{"compound": "a-InGaZnO4 obtained at a quenching rate of 3 K ps⁻¹", "system": "Zn atom (bonded to 4 O; 3.41 Å from the defect) at interstitial H (charge -1; as H on metal; nearest metals Ga at 1.6 Å, Zn at 2.0 Å, Ga at 2.7 Å, Ga at 2.8 Å and Zn at 3.0 Å)", "method": "r2SCAN", "remark": "such values missed their lab check; a learned potential made the glass; usually not the lowest form at this charge; the sign means little, as η is near 1", "quadrupole coupling C_Q of ⁶⁷Zn [MHz]": -32.3, "field-gradient asymmetry η": 0.93}